Calculated properties

| compound | space group | case | theory | remark | result |
|---|---|---|---|---|---|
| OH-terminated amorphous SiO₂ (4.1 OH nm⁻²) | - | etch step (*O)2SiF2 + HCOOH(g) → (*O)SiF2(OCHO) + *OH (HCOOH breaking the Si-O back bond; once the site has reacted with 1 HF), cleavage of the 1.61 Å bond of the Si initially coordinated by F at 1.57 and 1.58 Å and O at 1.60 and 1.61 Å, cell area 1.45 nm² | r2SCAN+rVV10 | one patch of a glass that a learned potential made; one site of one small amorphous model; the surface is metastable, as it has a lower form | change in the cell's outward dipole (with the products adsorbed, from the surface before the step) 0.11 e Å |
| ZnInGaO₄ | R3m, #160 | Re_{Zn} | G0W0 from r2SCAN + r2SCAN relaxation energies | spin-orbit coupling matters here, and is left out; less sure for a partly filled d or f shell; a charge may not be stable; an unsure finite-size correction; the carriers may be the host's own; the host's gap may be too narrow; not converged with the cell's size; not checked against measurements | transition level above valence band (+5/+4) 0.30 eV |
| NiCl₂ (101̄4) | - | reaction Ni* + 2 Cl* + H2(g) → Ni vacancy + NiHCl(g) + HCl(g) at a top Ni atom (originally bonded to 5 Cl), 1.44 nm² surface cell | rev-vdW-DF2//r2SCAN+rVV10 | r2SCAN+rVV10 missed its lab check on which materials etch | overall reaction energy per atom removed 4.37 eV |
| fluorinated wz-ZnO(101̄0), 11.9 F nm⁻² | - | ligand transfer F* + TiCl4 → Cl* + TiFCl3, which hands Cl to a top Zn atom (originally bonded to 4 F and 1 O), 1.34 nm² surface cell | r2SCAN+rVV10 | this method missed its lab check on barriers; a higher saddle may lie on the way; a lower path may exist; the barrier may be largely the molecule's release from another site; the saddle covers only part of the step; the surface is metastable, as it has a lower form | transition-state energy (relative to the separated reactants) -0.73 eV; reverse barrier (from an intermediate) 0.97 eV |